Calculated properties

Within derived from AFQMC on cohesion (with the RPA's size correction), TlAgMoS₄ (thallium silver molybdenum sulfide) (space group I4̄) is found to have a correlation component E_coh^corr of the cohesive energy of 2.55 eV atom⁻¹.
Within derived from AFQMC on cohesion (with the RPA's size correction), monoclinic BiBaO₃ (space group C2/m) is found to have a correlation component E_coh^corr of the cohesive energy of 2.51 eV atom⁻¹.
wulfenite (MoPbO₄) (space group I4₁/a) was studied in derived from AFQMC on cohesion (with the RPA's size correction), where its correlation component E_coh^corr of the cohesive energy equals 3.12 eV atom⁻¹.
ZnGe₂MoO₈ (space group P2) was studied in derived from AFQMC on cohesion (with the RPA's size correction), where its correlation component E_coh^corr of the cohesive energy equals 2.54 eV atom⁻¹.